DFT results

crystal & symmetry & method & remark & result \\
\hline
TaAu & P4/nmm & r2SCAN+rVV10 & doubtful: it includes the strain energy of another functional's geometry & formation energy from the elements -0.09 eV per atom \\
RbIn$_{2}$TlSe$_{4}$ & P$\bar{6}$m2 & DFT-PBEsol & - & formation energy from the elements -0.66 eV per atom \\
SrV$_{2}$PdO$_{8}$ & P$\bar{3}$ & r2SCAN+D3(BJ)-ATM & - & calculated lowest direct bandgap 2.286 eV \\
AcLuTe$_{3}$ & Cmcm & HISS & - & transverse wave speed c$_{T}$ in a polycrystalline solid 1.859 km/s; Debye temperature from elastic constants 189.6 K \\